Compound & Space group & System & Theory & Remark & Result \\
\hline
amorphous ternary oxide containing gallium and zinc in a mole ratio of 1 to 5 & - & O atom (bonded to 1 Ga and 3 Zn; 2.95 Å from the defect) at interstitial H (charge -1; as H on metal; nearest metals Zn at 1.7 Å, Zn at 2.0 Å, Zn at 2.4 Å, Zn at 2.5 Å and Zn at 2.9 Å) & r2SCAN & such values missed their lab check; a learned potential made the glass; usually not the lowest form at this charge & ¹⁷O quadrupolar coupling constant C_Q -2.86 MHz; electric field gradient asymmetry parameter 0.46 \\
ordered Hf₀.₅Zr₀.₅O₂ & Pc & N-for-O substitution neighboring an Al-for-Hf substitution, polar orthorhombic phase, Hf and Zr in alternate (001) planes, charge -1, spin 1/2, on the O site with 2 Hf and 1 Zr at a mean 2.11 Å, about C1 symmetry, nucleus: N with 1 Al at 1.97 Å, 1 Hf at 2.23 Å and 1 Zr at 2.25 Å, part of the defect and with the most spin & HSE06 & this charge is never the stable one & ¹⁴N principal hyperfine coupling constant (smallest in magnitude) -15.0 MHz; ¹⁴N HFC principal value Aii (second largest in magnitude) -15.9 MHz; ¹⁴N HFC tensor principal value of greatest magnitude 97.8 MHz; core polarisation term of the ¹⁴N isotropic HFCC -38.5 MHz \\
N on O's site with added H near the interface of amorphous Al2O3 on β-Ga2O3(-201) & - & depth 5.9 Å in β-Ga₂O₃ (from interface 1) & HSE06 & one site in one model; its depth differs with its charge; not checked against measurements & binding energy (positive if bound) relative to interstitial H 4.3 Å into the β-Ga2O3 (Fermi level at the VBM of β-Ga2O3) -0.87 eV; binding energy (positive if bound) relative to interstitial H 4.3 Å into the β-Ga2O3 (Fermi level at mid-gap of β-Ga2O3) 0.63 eV; binding energy (positive if bound) relative to interstitial H 4.3 Å into the β-Ga2O3 (Fermi level at the CBM of β-Ga2O3) 0.63 eV \\
amorphous ternary oxide containing indium and gallium in a mole ratio of 1 to 5 & - & mean spectrum of 8 random O atoms, defect-free quenched configuration #8, spectral broadening 1 eV, measured ZnO peak used as the energy calibration standard & LAK with a full core hole on r²SCAN geometries & not checked against measurements; a learned potential made the glass & peak photoabsorption cross section in the single-peaked O K-edge spectrum 1.07 Mb \\
HF + B(NH₂)₂(NHB(NH₂)₂) → BF(NH₂)₂ + B(NH₂)₃ (in water) & - & non-ionized species at 1 mol·L⁻¹ in pure water, solvent not modeled explicitly & ωB97M-V/SMD//B3LYP-D4 & checked against only a few measurements; the continuum hydrates HF too weakly & ΔG of reaction (25 °C) -70.4 kJ mol⁻¹; reaction electronic energy -53.1 kJ mol⁻¹ \\
Ir(111) with no preadsorbed species & - & band of the skeletal bend at C bonded to three C and Ru (mixed with the C-C stretch of CH2 bonded to two C; skeletal bend at CH bonded to two C and Ru; the lower in wavenumber of 2 such; one mode per cell) at the reacting site after the step Ru(EtCp)2 → C14H17Ru* + H* (Ru(EtCp)2 dissociates at a C-H bond of an ethyl's CH3), 1.0 nm² surface cell & PBEsol & not checked against measurements; the product may have lower forms & absolute IR intensity A per cell (E-field perpendicular to the surface) 0.0 km/mol \\
Si(100)-2×1 with the dangling bond of every dimer atom saturated by one Cl & - & etch step Cl2(g) → Cl (on a further Si) + Cl (on a further Si and its neighbour Si), with the surface's Si-Si parted (the first reaction of Cl2 near the C-Si dimer bond of (*Si)2(*SiCl)CCl; C in place of the reacting Si atom), cell area 1.18 nm² & r²SCAN+rVV10 & - & change in outward dipole moment per cell from the initial surface to the transition state -0.06 e Å; partial atomic charge (Hirshfeld) of the reacting Si in the transition structure 0.18 e; outward dipole moment of the cell with the products adsorbed, relative to the unreacted surface 0.03 e Å \\
surface reaction CH₃CH(CH₃)OH(ads) → CH₃C(CH₃)OH(ads) + H(ads) on Cp-covered Ru(0001) (1.9 Cp nm⁻²) & - & supercell area of 1.59 nm² & rev-vdW-DF2 & - & C–H distance in the transition state, breaking bond 1.51 Å; imaginary frequency of the transition state (magnitude, rigid slab) 937 cm^-1; q_Bader(ads) at the TS -0.18 e; ZPVE correction to the forward barrier height -0.18 eV \\
tetragonal Ti₂CN & I4₁/amd & Pd-for-C substitution, ordered alloy & RPBE on r²SCAN geometries & not checked against measurements & solution energy of Pd relative to bulk Pd and diamond 4.54 eV \\
the reaction ScCp3* → Sc(cyclo[CCHCHCHCH])Cp2* + H* on Al/Sc-terminated Al3Sc(111) precovered with 15.3 Al per nm² & - & 2.03 nm² cell & r²SCAN+rVV10//rev-vdW-DF2 & the same calculation in rev-vdW-DF2 missed its lab check on clean surfaces' barriers; the surface itself rearranges; the barrier may be too high, as the path starts above the reactants' lowest state; a lower path, on which other bonds change too, may exist; the barrier may be too low, as DFT didn't follow the whole path & activation energy (Ea) relative to the adsorbed reactant state 0.99 eV \\
monoclinic HfO₂ & - & Lu-for-Hf substitution, charge 0, spin 1/2, about C1 symmetry, nucleus: O with 2 Hf at 2.01 to 2.03 Å and 1 Lu at 2.24 Å, 2.85 Å from the atom with the most spin & r²SCAN on HSE06 geometries & a lower, rearranged state exists; in a test radical the isotropic part was over 25% off the all-electron value & isotropic ¹⁷O hyperfine constant A_iso -5.78 MHz; axial component of the ¹⁷O hyperfine tensor, (A∥ − A_iso)/2 -7.30 MHz \\
rutile (TiO₂) & - & interstitial Mo, under the most favourable growth conditions for the dopant, Δμ_Mo = 0 eV relative to the elemental phase & r²SCAN with HSE06 band edges & a lower state may be missing; not checked against measurements & ΔEf(q = +3) with the Fermi energy at the VBM -6.25 eV; ΔEf(q = +2) with the Fermi energy at the VBM -3.80 eV; ΔEf(q = +1) with the Fermi energy at the VBM -1.11 eV; ΔEf(q = 0) with the Fermi energy at the VBM 1.82 eV \\
β-Ga2O3 & C2/m & Ca on Ga's site, on the Ga site with 6 O neighbours at a mean 2.00 Å, net spin 2 μB at charge +1 and 1 μB at charge 0, in a metastable form at charge 0 & DD-r²SCAN & the carrier changes its orbital on the way; such barriers missed their lab check, and real ones can be far lower & Marcus electron-capture barrier, q = +1 1.71 eV \\
strontium-doped Hf₀.₅Zr₀.₅O₂, antipolar orthorhombic phase (Pbca), 3.12% of cation sites doped, 1.56% of oxygen sites vacant as compensation & - & Zr₁₆Hf₁₅SrO₆₃ SQS supercell, one configuration, matched to the polar phase's (001) plane at -2% biaxial strain, own lowest-energy orientation & r²SCAN+rVV10 & not checked against measurements & pseudocubic lattice parameter, shortest axis 4.945 Å; intermediate pseudocubic lattice constant 5.156 Å; longest pseudocubic lattice constant 5.265 Å \\
zinc-blende CdTe & F-43m & O on Te's site & DD-RSH-CAM & - & nearest-neighbour distance dNN of O (neighbour: Cd), charge 0 2.29 Å; displacement of O from the lattice site in charge state 0 0.01 Å; nearest-neighbour distance dNN of O (neighbour: Cd), charge -1 2.24 Å; displacement of O from the lattice site in charge state -1 0.06 Å \\
water attack facilitated by NH₃(aq) on the SiN_x model cluster Si(NH₂)₂F-N(SiH₃)₂ with rupture of the Si–N bond & - & associative attack at 1 molar etchant, with 3 more water molecules included explicitly & ωB97M-V/C-PCM//B3LYP-D4 & this method missed its lab check & Gibbs energy of the fifth transition state relative to the separated reactants (Si-O forms, 25 °C) 58.2 kJ/mol; ΔG for forming the fifth intermediate, an adduct, from the separate reactants at 25 °C -29.2 kJ mol⁻¹; G(Int6, adduct) − G(separated reactants) at 25 °C 43.9 kJ mol⁻¹; relative Gibbs energy of transition state 7 (separated reactants = 0), H transfer, 25 °C 48.9 kJ mol⁻¹; Gibbs free energy of intermediate 7 (adduct) relative to the separated reactants at 25 °C 37.2 kJ mol⁻¹; Gibbs energy of the eighth transition state relative to the separated reactants (Si-N breaks, 25 °C) 40.5 kJ/mol \\